## O9Sc2Y4 [C2/m]
HSE06 results
lattice parameter a: 12.81 Å
b: 3.669 Å
c-axis length: 8.575 Å

## PbTe [Cmcm], point defect Bi_Te, 1 in 16
PBEsol results
lattice parameter a: 4.448 Å
b: 7.723 Å
c-axis length: 7.826 Å
average distance from the dopant site to its 6 nearest neighbors: 3.194 Å
change in cell volume per atom: -0.342 %

## A15 Mo3Si [Pm-3n], point defect Rh_Mo, 1 in 24
r²SCAN results
lattice parameter a: 4.882 Å
average distance from the dopant site to its 14 nearest neighbors: 2.841 Å
change in cell volume per atom: -0.159 %

## Pt2Pd [I4/mmm], Ni substituting for Pt, 1 in 18
PBEsol results
lattice parameter a: 2.752 Å
c-axis length: 11.65 Å
average distance from the dopant site to its 12 nearest neighbors: 2.719 Å
change in cell volume per atom: -0.921 %

## Rb2S4SnTh [P2/m]
r²SCAN results
lattice parameter a: 7.407 Å
b: 4.246 Å
c-axis length: 7.954 Å

## Co3Ru5 [P3m1], point defect Mo_Ru (site 4 of 5), 5% Mo
PBEsol results
lattice parameter a: 2.644 Å
c-axis length: 16.35 Å
average distance from the dopant site to its 12 nearest neighbors: 2.621 Å
change in cell volume per atom: 0.428 %

## Al3Pd4Y [R-3m], point defect Ge_Al (7-fold site), 1 in 12
r²SCAN results
lattice parameter a: 4.271 Å
c-axis length: 25.47 Å
average distance from the dopant site to its 7 nearest neighbors: 2.716 Å
change in cell volume per atom: 0.499 %

## MoNb6Sn [Pm-3], point defect Pb_Sn, 1 in 4
r²SCAN results
lattice parameter a: 5.258 Å
average distance from the dopant site to its 12 nearest neighbors: 2.984 Å
change in cell volume per atom: 0.375 %

## wurtz-stannite Cu2HgSe4Si, point defect Fe_Hg, 1 in 4
r²SCAN results
lattice parameter a: 7.973 Å
b: 6.787 Å
c-axis length: 6.555 Å
average distance from the dopant site to its 4 nearest neighbors: 2.488 Å
change in cell volume per atom: -1.595 %

## monoclinic AlNbO4 [C2/m], Rh substituting for Nb, 1 in 6
HSE06 results
lattice parameter a: 12.08 Å
b: 3.771 Å
c-axis length: 6.421 Å
average distance from the dopant site to its 6 nearest neighbors: 1.948 Å
change in cell volume per atom: -0.452 %

## BiC2GeHf4 [P-6m2]
r²SCAN results
lattice parameter a: 3.365 Å
c-axis length: 13.85 Å

## AgAlMo5Ru [Pmm2]
r²SCAN results
lattice parameter a: 4.932 Å
b: 4.975 Å
c-axis length: 4.978 Å

## O6PbSrTe [P312]
r²SCAN results
lattice parameter a: 5.460 Å
c-axis length: 5.319 Å

## Au4MgSi3Sr2 [P-4m2]
r²SCAN results
lattice parameter a: 4.402 Å
c-axis length: 10.61 Å

## HfMoGe [P31m], W substituting for Hf, 1 in 9
r²SCAN results
lattice parameter a: 7.108 Å
c-axis length: 3.453 Å
average distance from the dopant site to its 11 nearest neighbors: 2.857 Å
change in cell volume per atom: -1.321 %

## GeSi2Sn3 [Cm]
r²SCAN results
lattice parameter a: 14.15 Å
b: 4.250 Å
c-axis length: 6.057 Å
density ρ: 4.880 g/cm^3
average nearest-neighbour interatomic distance: 2.528 Å
lattice angle β of the conventional cell: 115.0 degrees